Simulation summary

formula, space group, system, functional, remark, result
C20H16Br2, P-1, -, rVV10, -, calculated smallest direct gap 2.954 eV
SrZnYTaO6, F-43m, -, B3LYP, -, calculated smallest direct gap 4.807 eV
K2LiRhF6, Fm-3m, -, PBEsol, -, calculated smallest direct gap 1.879 eV
MgLa2ZrO6, R-3, +1.5% biaxial strain in the (0001) plane, M06-HF, -, calculated smallest direct gap 13.02 eV; median energy of the optical transitions 17.77 eV
TeBr, P-1, on the lattice of TeI, r²SCAN+D3(BJ), -, calculated smallest direct gap 1.198 eV
Al7PSb6, I-4m2, -, HSE06, -, calculated smallest direct gap 1.444 eV
C6Al2Cl10N2S4, P-1, -, HSE06+D3(BJ), -, calculated smallest direct gap 1.418 eV; hole mass (harmonic mean over directions) 3.334 m_e
Rb2SnClBr5, I4mm, -, r²SCAN0, -, calculated smallest direct gap 3.627 eV; median energy of the optical transitions 10.53 eV
CaPbTe2, P4/mmm, on the lattice of CaSnTe2, HSE06, doubtful, calculated smallest direct gap 1.325 eV
PbZn5Se6, P3m1, -, optB88-vdW, -, calculated smallest direct gap 1.081 eV
2H delafossite silver aluminum oxide, -, +6.75% shear strain between [0001] and [11-20], HSE06, -, calculated smallest direct gap 4.201 eV; energy relative to the unstrained cell 2.726 meV/atom; shear stress 1.169 GPa
CdSnSi2O6, R-3, -, r²SCAN+rVV10, -, calculated smallest direct gap 1.731 eV